Zr2VW intermetallic in No. 166 by DFT-r2SCAN → single-crystal elastic constant C33 190.6 GPa, single-crystal elastic constant C44 41.96 GPa, frequency of the highest optical mode at Γ in the computed cell 205.3 cm⁻¹, largest local magnetic moment (spin contribution) 2.493 Bohr magnetons, Poisson's ratio (Hill) 0.365, longitudinal sound velocity v_l (polycrystalline) 4.585 km s⁻¹
CaCoSn intermetallic in No. 129 by SevenNet-l3i5 (machine-learned potential) → G_VRH 15.86 GPa, Young's modulus E in the Hill approximation 42.86 GPa, single-crystal elastic constant C11 86.23 GPa, single-crystal elastic constant C12 31.25 GPa, single-crystal elastic constant C13 32.39 GPa, single-crystal elastic constant C33 69.09 GPa
palladium germanide (PdGe2) in No. 58 by DFT-HSE06 → atomic volume 17.5 A^3/atom
RbMg4P2As in No. 123 by DFT-r2SCAN → electron effective mass 0.38 m0